When rhombohedral NiCrO3 (R-3) is calculated with DFT (LDA) (remark: doubtful: it includes the strain energy of another functional's geometry), the formation energy is -1.72 eV atom⁻¹.
When tetragonal ordered Ga0.2Al0.8N (I4/m) (pressurized to 4 GPa) is calculated with hybrid DFT (HSE06), the computed lowest direct bandgap is 5.389 eV.
We ran DFT (PBEsol) on monoclinic LuY3B4 (Cm) (under biaxial strain of +1.6% in the (001) plane) (remark: without LO-TO splitting) and found that its highest Γ-point phonon frequency is 910 1/cm.
We ran SevenNet-l3i5+D3(BJ) (machine-learned potential) on monoclinic NbAlO4 (P2/c) and found that its shear modulus (VRH average) is 75.67 GPa, its Hill-averaged Young's modulus is 201.5 GPa, its maximum phonon frequency at Γ (simulation cell) is 810.0 1/cm, its ν_H is 0.331, its longitudinal wave speed c_L in a polycrystal is 7.762 km s⁻¹ and its polycrystalline transverse sound velocity is 3.899 km s⁻¹.